AlTaO4 (aluminum tantalum oxide) (#60) by r2SCAN -> net magnetic moment μ 0.0 μB/atom
Nb8Mn12Be3Zn intermetallic (#10), double counting: fixed, bands: pbesol, kelvin: 600 by PBEsol+DMFT at 600 K with a fixed double counting -> magnetic-ion character at the poorer band edge in DMFT, set to 0 if gapless or if a wide band determines the gap 0.00 %
LuGa4 intermetallic (#139) by r2SCAN -> density 8.13 g/cm^3, energy of cohesion 3.50 eV per atom, D(EF) 0.291 per eV per atom
Co2ZrSe3 (P21/m) by r²SCAN+rVV10 -> formation energy -0.7 eV per atom
Ca2LaGaS5 (Pnma) by r2SCAN -> cell volume per atom 23 Å3/atom
Li3ScP2 (lithium scandium phosphide) (#164) by r2SCAN -> cell volume per atom 15 Å3/atom
NiAs2S4 (#12) by r²SCAN+rVV10 (remark: the magnetic order is undecided) -> net magnetic moment μ 0.1 μB/atom
LaFeO3 (lanthanum iron oxide) (#63) by r2SCAN -> G 46 GPa, modulus of elasticity 122 GPa [experimental value: LaFeO3 (Pnma): Young's modulus 213 GPa (ceramic)]
Ba2MgSe4 (C222), (010) surface by r²SCAN+rVV10 -> surface formation energy 0.4 J m-2
Ca3CuO4 (Pmmm) by r2SCAN -> maximum magnetic moment on an individual atom 0.49 μB, saturation magnetization 0.00 T, lowest energy among non-FM spin configurations, referenced to FM -93 meV per magnetic atom
Ca2PbSnTeSe3 (#160) by r²SCAN+rVV10 -> density 5.66 g/cm^3, E_hull (compound itself excluded from the hull) 46 meV/atom, energy of cohesion 4.07 eV per atom
TiSiO4 (#88) by HSE06 -> computed band gap 4.2 eV
SnCF8 (#157) by r²SCAN+rVV10 -> density 2.95 g/cm^3, E_hull (compound itself excluded from the hull) 55 meV/atom, energy of cohesion 4.13 eV per atom
Mg4HfN4 (magnesium hafnium nitride) (#15) by r2SCAN -> formation energy -1.1 eV per atom
Mn5Si3-type V5Si3 by PBEsol -> density 5.47 g/cm^3, E_hull (compound itself excluded from the hull) 58 meV/atom, D(EF) 0.96 per eV per atom [experimental value: density 5.27 g/cm³ (hexagonal, stabilized by carbon, boron or nitrogen)]
Zn3Be2SiP2Se4 (#8) by r2SCAN -> net magnetic moment μ 0.0 μB/atom
ordered Sr0.5Ca0.5CO3 (#148) by r2SCAN -> net magnetic moment μ 0.0 μB/atom
CaMnFeNbN4 (#113), (102) surface by r2SCAN -> E_vac − EF 3.9 eV
Hf5Fe2Cu intermetallic (#194) by r2SCAN (remark: the magnetic order is undecided) -> maximum magnetic moment on an individual atom 0.74 μB, saturation magnetization 0.00 T, unsigned degree of spin polarisation at EF 0.00 %, lowest energy among non-FM spin configurations, referenced to FM -2 meV per magnetic atom
NaCdP (sodium cadmium phosphide) (#194) by r2SCAN -> G 21 GPa, modulus of elasticity 52 GPa
Fe4CoB3 (iron cobalt boride) (#140), (101) surface by PBEsol -> E_vac − EF 4.9 eV
Zr8CoPd8Pb7Bi (#160), (10-14) surface by r2SCAN -> surface formation energy 1.4 J m-2
Be2AlO2N (#36) by r2SCAN -> bulk modulus B 200 GPa
CuMn3O4 (copper manganese oxide) (#65) by r²SCAN+U -> computed band gap 0.0 eV